Calculated properties

## Al2O3 on InGaZnO4 (both amorphous), added Sn atom (bonded to 5 O at 1.97 to 2.11 Å; 1.0 Å into the amorphous InGaZnO4 from the interface) at Sn on Ga's site with added H (charge +2; 0.5 Å into the amorphous InGaZnO4 from the interface) in a stack
PBEsol ΔSCF on HSE06 geometries results
remark: atoms' shifts narrowly missed their lab check; one small model of the interface; includes a wider rearrangement of the stack; atoms move off their sites
Sn 3d5/2 binding energy relative to the valence band maximum of amorphous InGaZnO4, calibrated to one measured peak: 485.54 eV